Computed values

formula & space group & system & method & displacement of Si from the lattice site in charge state -2 [Å] \\
\hline
ZnTe & F-43m & Si on Zn's site & r²SCAN+rVV10 & 1.11 \\